DFT results

r2SCAN meta-GGA predicts that a two-dimensional structure of MgV2Cl6 (No. 12) (1 layer) (remark: not the ground state) has an ionization potential of 5.33 eV.
DFT (PBEsol) predicts that LaC8 (No. 191) has an elastic constant C33 of 209.0 GPa, an elastic constant C44 of 20.34 GPa and a Poisson's ratio (Hill average) of 0.263.
r²SCAN+D3(BJ) gives a sheet of BSe (Fmm2) (3 layers) an electron affinity of 3.03 eV.
r2SCAN meta-GGA gives a sheet of Ni3GaTe2 a density of states within about 0.4 eV of the Fermi level of 0.578 states/eV per atom.
DFT (PBEsol) gives indium at the tin position in AuCu4Sn (No. 216) (1 in 4) a density of states within about 0.4 eV of the Fermi level of 0.369 states/eV per atom.
r2SCAN meta-GGA gives strontium at the yttrium position (6-fold site) in MgY2O4 (No. 74) (1 in 8) a net spin moment of the cell of 1 μB and a largest spin moment on one atom of 0.203 μB.
HSE06 hybrid DFT gives In2Ga2PSb3 (Amm2) a computed gap between filled and empty levels of 0.033 eV.
r2SCAN meta-GGA gives the neutral bromine vacancy (site 2 of 3) in ordered K0.4Li0.6Br (No. 12) (30-atom cell) a net spin moment of the cell of 1 μB and a largest spin moment on one atom of 0.011 μB.